First-principles data

With rev-vdW-DF2, we obtain for IrTeI (P3m1) (remark: without LO-TO splitting) a highest optical phonon frequency at Γ of 194 1/cm.

With GGA-PBEsol, we obtain for CuIrBa2 (R3m, rhombohedral) (at 2 GPa) (remark: without LO-TO splitting) a highest optical phonon frequency at Γ of 210 1/cm.

With GGA-PBEsol, we obtain for Hg7S3SeTe3 (R3m) (on the lattice of Cd7S3SeTe3) (remark: without LO-TO splitting) a highest optical phonon frequency at Γ of 269 1/cm.

Calculations on Si5C2Ge3 (Cm) with r2SCAN meta-GGA (remark: without LO-TO splitting) yield a highest optical phonon frequency at Γ of 748 1/cm.

With PET-OMat-S (machine-learned potential), we obtain for SrCdBiF (P4/nmm) (remark: without LO-TO splitting) a highest optical phonon frequency at Γ of 212 1/cm.

Calculations on NiPd2 (I4/mmm, tetragonal) with SevenNet-l3i5 (machine-learned potential) (remark: doubtful: it relaxed to a cell whose proportions differ from the given one's by over 8%; without LO-TO splitting) yield a highest optical phonon frequency at Γ of 245 1/cm.

With r2SCAN meta-GGA, we obtain for SnPb3MgS5 (R3m, rhombohedral) (-3.6% uniaxial strain along [0001]) (remark: without LO-TO splitting) a highest optical phonon frequency at Γ of 280 1/cm.

With PET-OMat-S+D3(BJ) (machine-learned potential), we obtain for Li4Cs2Br5Cl (I-42m, tetragonal) (at 1.5 GPa) (remark: without LO-TO splitting) a highest optical phonon frequency at Γ of 427 1/cm.

Calculations on GaTiB (P-6m2, hexagonal) (+0.5% biaxial strain in the (0001) plane) with HSE06 hybrid DFT (remark: without LO-TO splitting) yield a highest optical phonon frequency at Γ of 631 1/cm.

Calculations on AlGaIn3Sb5 (R3m, rhombohedral) (+4.5% shear strain between [0001] and [1-100]) with PET-OMAD-S (machine-learned potential) (remark: without LO-TO splitting) yield a highest optical phonon frequency at Γ of 307 1/cm.

Calculations on PbCa4Te5 (I4/mmm, tetragonal) (+5.4% shear strain between [100] and [001]) with GGA-PBEsol (remark: without LO-TO splitting) yield a highest optical phonon frequency at Γ of 185 1/cm.

With GGA-PBEsol, we obtain for Lu4SnC2Bi (P-6m2, hexagonal) (remark: without LO-TO splitting) a highest optical phonon frequency at Γ of 512 1/cm.